r²SCAN predicts that a free-standing (0001) slab, 1.11 nm thick, of MoP (molybdenum phosphide) (P-6m2, #187) (7 atomic layers, both faces Mo-terminated, with 5.5 O atoms/nm² adsorbed in an ordered layer on the top face) (remark: not checked against measurements) has an adsorption energy per O atom (against ½ O2, negative if bound, without zero-point energy) of -4.33 eV.
r²SCAN predicts that a free-standing (110) slab, 1.9 nm thick, of RuAl (ruthenium aluminide) (Pm-3m, #221) (9 atomic layers, with 7.9 O atoms/nm² adsorbed in an ordered layer on the top face) (remark: not checked against measurements; magnetic here, unlike the bulk, perhaps spuriously) has an adsorption energy per O atom (against ½ O2, negative if bound, without zero-point energy) of -3.31 eV.
PBEsol on rescaled r2SCAN geometries predicts that a free-standing (100) slab, 1.02 nm thick, of Al3Sc (scandium trialuminide) (Pm-3m, #221) (5 atomic layers, both faces Al-terminated, with 6 O atoms/nm² adsorbed in an ordered layer on the top face) (remark: not checked against measurements) has an adsorption energy per O atom (against ½ O2, negative if bound, without zero-point energy) of -3.85 eV.
PBEsol on rescaled r2SCAN geometries gives a free-standing (010) slab, 1.17 nm thick, of NiSi (nickel monosilicide) (Pnma, #62) (7 atomic layers, with 3.5 O atoms/nm² adsorbed in an ordered layer on the top face) (remark: not checked against measurements) an adsorption energy per O atom (against ½ O2, negative if bound, without zero-point energy) of -3.61 eV.